{"formula": "La₁₅GdO₂₄", "sg": "C2, No. 5", "xc": "r2SCAN", "other spins edge below the valence band top [eV]": 0.01, "other spins edge above the conduction band bottom [eV]": 0.01}
{"formula": "Cs₃Y₂BiSe₆", "sg": "C2/m, No. 12", "xc": "r2SCAN+rVV10", "volume [Å³/atom]": 33}